Simulation summary

bare tungsten(110), reaction C6H13F3NSi* → C3H4F3* + C3H9NSi* at a full inhibitor layer of (dimethylamino)dimethyl(3,3,3-trifluoropropyl)silane (bound by SiMe2(C2H4CF3)(NMe2) → SiC6H13NF3* + CH3*; 1.3 per nm²), simulation cell cross-section 1.48 nm² by transition-state theory on rev-vdW-DF2//r²SCAN+rVV10 (remark: r2SCAN+rVV10 missed its lab check on layers' densities and losses; the products may lie far above their lowest places; with estimated vibrations) -> log10 kr (reverse reaction, kr in s⁻¹) at 250 °C 7.6
bare TiN(100), reaction Ru(EtCp)2 → C14H17Ru* + H* (by C-H scission, on the surface's metal atoms; Ru(EtCp)2 = bis(ethylcyclopentadienyl)ruthenium) at a full inhibitor layer of diethyl disulfide (bound by Et2S2 → 2 C2H5S*; 2.8 per nm²), less one molecule per cell,, 1.78 nm² cell, gas at 10 Pa by transition-state theory on optB88-vdW//r²SCAN+rVV10 (remark: not checked against measurements; other bonds change too; with estimated vibrations) -> log10 kr (reverse reaction, kr in s⁻¹) at 250 °C 11.7